Simulation summary

r2SCAN+rVV10 run on bare (110) face of copper, MoCl5 adsorbed on a full inhibitor layer of butanethiol (bound by BuSH → C4H9S* + ½ H2; 5.6 per nm²), less one molecule per cell,, 1.08 nm² periodic slab model (remark: it binds more strongly between the inhibitors; the adsorbed precursor is ionized, so this holds only at about one per cell) finished: minimum interatomic distance between Cl of the adsorbed molecule and H of the inhibitor layer = 2.67 Å, precursor Mo height relative to the top of the undisturbed layer (highest heavy atom) = 0.8 Å, Bader charge of the adsorbate = -0.68 e
transition-state theory on r2SCAN+rVV10 run on clean (100)-oriented TiN surface, reaction Si2Cl6 → Si(SiCl3)Cl2* + Cl*, 1.16 nm² supercell, gas pressure 10 Pa (remark: this method missed its lab check on sticking probabilities; a lower path may exist; an unconfirmed saddle; the adsorbed molecule has a nearly broken bond; with estimated vibrations) finished: log10 of the first-order pre-exponential factor for reaction of the adsorbed species in s⁻¹ at 250 °C = 12.3
transition-state theory on optB88-vdW//r2SCAN+rVV10 run on amorphous HfO2 surface with an OH density of 6.7 nm⁻², reaction O-H* + HfCpCl3 → O-Hf(C5H5)Cl2* + HCl (HfCpCl3 = trichloro(cyclopentadienyl)hafnium) at a full inhibitor layer of acetic acid (bound by AcOH + OH* → C2H3O2* + H2O; 6.7 per nm²), less one molecule per cell,, 1.19 nm² supercell, gas pressure 10 Pa (remark: not checked against measurements; a surface atom is drawn up, over an unknown barrier; from a constrained structure, not a true saddle; one patch of a glass that a learned potential made; with estimated vibrations) finished: log10[k(250 °C)/s⁻¹] for the adsorbed precursor state reacting = -10.6
rev-vdW-DF2//r2SCAN+rVV10 run on bare Ru(0001), reaction Ru(tmm)(CO)3 → Ru(tmm)(CO)2* + CO* (Ru(tmm)(CO)3 = tricarbonyl(trimethylenemethane)ruthenium) at a full inhibitor layer of FC6H4NH2 (bound by FC6H4NH2 → C6H5NF* + ½ H2; 2.5 per nm²), 1.57 nm² cell (remark: not checked against measurements; the inhibitors move aside, over an unknown barrier) finished: energy change of reaction from isolated reactants to adsorbed products = -0.96 eV